Within r2SCAN+rVV10 shifted to the HSE06 gap, Cs₂AuBr₇ [I4/mmm] is found to have a theoretical onset above band gap of 0.12 eV, an onset of direct absorption at 10 per μm of 2.08 eV, a direct absorption at 589 nm of 11 per μm and an efficiency of an ideal solar cell 0.5 μm thick by direct absorption of 21.2 %.
MnPd₃Au [C2/c] was studied in r2SCAN meta-GGA (remark: metallic, and in good metals electrons carry most of the heat), where its bulk over shear modulus equals 3.11, its longitudinal sound speed equals 4.31 km/s, its transverse sound speed equals 2.05 km/s, its mean sound speed equals 2.30 km/s, its Debye temperature equals 276 K and its minimum lattice thermal conductivity equals 0.76 W/(m K).
Eu₂B₅O₉(OH)·H₂O [P1] was studied in r2SCAN meta-GGA, where its energy above hull equals 7 meV/atom, its cohesive energy equals 5.98 eV/atom and its density equals 4.30 g/cm³.
Within r2SCAN meta-GGA, CaAu₈Zn₄ [I4/mmm] is found to have a field gradient Vzz (Ca) of 1.21 ×10²¹ V/m², a field gradient's asymmetry (Ca) of 0.00, a quadrupole coupling size (Ca) of 1.20 MHz, a highest NQR line (Ca) of 0.257 MHz, a field gradient Vzz (Zn) of 3.28 ×10²¹ V/m² and a field gradient's asymmetry (Zn) of 0.57.